Calculated properties

| compound | symmetry | functional | result |
|---|---|---|---|
| Y3Pd12Al | P4/mmm | DFT-r2SCAN | free-carrier plasma frequency 3.45 eV; Fermi-surface rms average of vF 3.56 ×10⁵ m/s; resistivity–mean free path product (ρλ) 17.4 ×10⁻¹⁶ Ω m²; smallest intraband plasma frequency 2.83 eV; highest plasma frequency ωp in any direction 3.72 eV; product of bulk resistivity and mean free path (ρ0λ) along the optimal axis 15.3 ×10⁻¹⁶ Ω m² |
| BiSc4Te3 | Cmmm | r2SCAN+rVV10 | free-carrier plasma frequency 4.08 eV; Fermi-surface rms average of vF 5.03 ×10⁵ m/s; resistivity–mean free path product (ρλ) 15.8 ×10⁻¹⁶ Ω m²; smallest intraband plasma frequency 4.07 eV; highest plasma frequency ωp in any direction 4.11 eV; product of bulk resistivity and mean free path (ρ0λ) along the optimal axis 15.7 ×10⁻¹⁶ Ω m² |
| NdRu2P2 | I4/mmm | DFT-r2SCAN | free-carrier plasma frequency 4.74 eV; Fermi-surface rms average of vF 6.28 ×10⁵ m/s; resistivity–mean free path product (ρλ) 14.0 ×10⁻¹⁶ Ω m²; smallest intraband plasma frequency 4.00 eV; highest plasma frequency ωp in any direction 5.96 eV; product of bulk resistivity and mean free path (ρ0λ) along the optimal axis 9.28 ×10⁻¹⁶ Ω m² |
| CaLaIn4 | F-43m | DFT-r2SCAN | free-carrier plasma frequency 3.88 eV; Fermi-surface rms average of vF 4.63 ×10⁵ m/s; resistivity–mean free path product (ρλ) 18.9 ×10⁻¹⁶ Ω m² |
| Y2TaPt4Si3 | P-4m2 | DFT-r2SCAN | free-carrier plasma frequency 2.79 eV; Fermi-surface rms average of vF 3.33 ×10⁵ m/s; resistivity–mean free path product (ρλ) 23.8 ×10⁻¹⁶ Ω m²; smallest intraband plasma frequency 1.98 eV; highest plasma frequency ωp in any direction 3.11 eV; product of bulk resistivity and mean free path (ρ0λ) along the optimal axis 19.5 ×10⁻¹⁶ Ω m² |
| Sc2Hf3Si4 | P21/c | DFT-r2SCAN | free-carrier plasma frequency 2.33 eV; Fermi-surface rms average of vF 2.56 ×10⁵ m/s; resistivity–mean free path product (ρλ) 24.6 ×10⁻¹⁶ Ω m²; smallest intraband plasma frequency 2.16 eV; highest plasma frequency ωp in any direction 2.47 eV; product of bulk resistivity and mean free path (ρ0λ) along the optimal axis 22.5 ×10⁻¹⁶ Ω m² |
| MgAu2Ge | P21/m | DFT-r2SCAN | free-carrier plasma frequency 5.79 eV; Fermi-surface rms average of vF 8.81 ×10⁵ m/s; resistivity–mean free path product (ρλ) 13.4 ×10⁻¹⁶ Ω m²; smallest intraband plasma frequency 5.10 eV; highest plasma frequency ωp in any direction 6.38 eV; product of bulk resistivity and mean free path (ρ0λ) along the optimal axis 11.0 ×10⁻¹⁶ Ω m² |
| Li2RuO4 | P4122 | DFT-r2SCAN | free-carrier plasma frequency 0.63 eV; Fermi-surface rms average of vF 0.96 ×10⁵ m/s; resistivity–mean free path product (ρλ) 134 ×10⁻¹⁶ Ω m²; smallest intraband plasma frequency 0.50 eV; highest plasma frequency ωp in any direction 0.82 eV; product of bulk resistivity and mean free path (ρ0λ) along the optimal axis 85.7 ×10⁻¹⁶ Ω m² |
| W2IrB2 | Immm | DFT-r2SCAN | free-carrier plasma frequency 4.75 eV; Fermi-surface rms average of vF 5.19 ×10⁵ m/s; resistivity–mean free path product (ρλ) 12.1 ×10⁻¹⁶ Ω m²; smallest intraband plasma frequency 3.83 eV; highest plasma frequency ωp in any direction 5.83 eV; product of bulk resistivity and mean free path (ρ0λ) along the optimal axis 8.06 ×10⁻¹⁶ Ω m² |
| Nb4GaC2 | R-3m | DFT-r2SCAN | free-carrier plasma frequency 4.43 eV; Fermi-surface rms average of vF 4.97 ×10⁵ m/s; resistivity–mean free path product (ρλ) 14.1 ×10⁻¹⁶ Ω m²; smallest intraband plasma frequency 4.39 eV; highest plasma frequency ωp in any direction 4.52 eV; product of bulk resistivity and mean free path (ρ0λ) along the optimal axis 13.7 ×10⁻¹⁶ Ω m² |
| SrRhPtGe2 | P4/nmm | DFT-r2SCAN | free-carrier plasma frequency 4.10 eV; Fermi-surface rms average of vF 5.57 ×10⁵ m/s; resistivity–mean free path product (ρλ) 17.3 ×10⁻¹⁶ Ω m²; smallest intraband plasma frequency 2.92 eV; highest plasma frequency ωp in any direction 4.57 eV; product of bulk resistivity and mean free path (ρ0λ) along the optimal axis 13.5 ×10⁻¹⁶ Ω m² |
| Sc2Mn12GaGe11 | P-6m2 | DFT-r2SCAN | free-carrier plasma frequency 2.31 eV; Fermi-surface rms average of vF 3.13 ×10⁵ m/s; resistivity–mean free path product (ρλ) 31.0 ×10⁻¹⁶ Ω m²; smallest intraband plasma frequency 1.60 eV; highest plasma frequency ωp in any direction 2.59 eV; product of bulk resistivity and mean free path (ρ0λ) along the optimal axis 24.6 ×10⁻¹⁶ Ω m² |